Calculated properties

Crystal  Functional  Volume [Å³/atom]
tetragonal BiLaOS₂  SevenNet-0+D3(BJ) (machine-learned potential)  22.4